## Sn2Au2CuAg [Cmme]
HSE06 results
remark: doubtful: it includes the strain energy of another functional's geometry
formation enthalpy: -0.07 eV atom⁻¹

## Fe2ScBa3O9 [P-3m1], neutral vacant oxygen site (next to 1 Fe), 30-atom simulation cell
r2SCAN results
density of electronic states g(E) within roughly 0.4 eV on either side of the Fermi level: 0.054 states/eV per atom
spin polarization near the Fermi level: 82.18 %
net spin magnetic moment per cell: 16 Bohr magnetons
maximum spin magnetic moment on a single atom: 3.621 Bohr magnetons